Calculations on orthorhombic Mn3P2 (Cmcm) with r²SCAN+rVV10 yield a net spin moment of 0.0 μ_B/atom.
Calculations on orthorhombic Sr3NiO5 (Pmm2) with r²SCAN+U yield a cell volume per atom of 14 Å³/atom.
Calculations on tetragonal InPdCoSc (P4/nmm) with r²SCAN+rVV10 (remark: the magnetic order is undecided) yield a maximum local magnetic moment of 1.48 μB, a magnetic polarization J of 0.00 T, a modulus of the electron spin polarization P(EF) of 0.00 % and an energy change from FM to the most stable non-FM ordering of -2 meV per magnetic atom.
Calculations on orthorhombic Rh2CoSr7 (Cmc2_1) with r²SCAN yield an enthalpy of formation of 0.0 eV/atom.
With r²SCAN+U, we obtain for monoclinic Co7K9O16 (C2) a cell volume per atom of 16 Å³/atom.
With HSE, we obtain for cubic ZrOS (P2_13) a theoretical minimum direct band gap of 4.24 eV.
With r²SCAN, we obtain for a (01-15)-oriented surface of rhombohedral Mn2Ti4Mg (R-3m) a work function of 3.5 eV.
With r²SCAN+rVV10, we obtain for monoclinic SnCoNiCuS4 (P2_1) a crystallographic density Dx of 5.39 g/cm3, an E_hull (compound itself excluded from the hull) of 75 meV atom⁻¹, a cohesive energy of the solid of 4.16 eV/atom and a total DOS at the Fermi energy of 0.26 per eV per atom.